strontium hafnium zirconium oxide Sr2HfZrO6 [P2_1/c], ε_biax = +0.8% in the (001) plane by DFT-r2SCAN → unit-cell edge length a 8.253 Å, lattice parameter b 5.827 Å, unit cell dimension c 5.775 Å, D_calc 6.469 g/cc, mean NN distance 2.180 Å, shortest Zr–X distance (X in the first shell) 2.096 Å
CuAu-I ordered In0.5Ga0.5As [P-4m2], ε_biax = -0.75% in the (001) plane by revPBE → lowest optical phonon frequency at Γ (imaginary shown as negative) 60.07 cm⁻¹